First-principles data

AlGaN2 (Pna21, no. 33) / HSE06 hybrid DFT / calculated least direct gap 4.44 eV / calculated band gap with spin-orbit coupling 4.44 eV
Mg2Si2AsP3 (C2, no. 5) / r2SCAN+rVV10 / shear modulus 35 GPa / Young's modulus 92 GPa
Zr6Sn2O (P4/mnc), (100) surface / r2SCAN meta-GGA / work function 3.33 eV
CaLaAl (P63/mmc) / r2SCAN meta-GGA / mean energy of a set of vacancies 1.80 eV
Be2Ge2AsP3 (C2, no. 5) / G0W0 from r2SCAN (with r2SCAN's spin-orbit coupling added) / calculated least direct gap by G0W0 with spin-orbit coupling 1.97 eV / calculated excess of the least direct gap over the band gap by G0W0 with spin-orbit coupling 0.32 eV
Al2GaPd5 (I4/mmm, no. 139) / r2SCAN meta-GGA / density 9.43 g/cm³ / energy above competing phases 61 meV/atom / cohesive energy 4.54 eV/atom / states at Fermi level 0.36 per eV per atom
ZrSn4O10 (P-1), (100) surface / r2SCAN meta-GGA / surface energy 1.43 J/m²
Zr16Pb15CaO48 (Imm2, no. 44) / HSE06 hybrid DFT / volume 14.4 Å³ per atom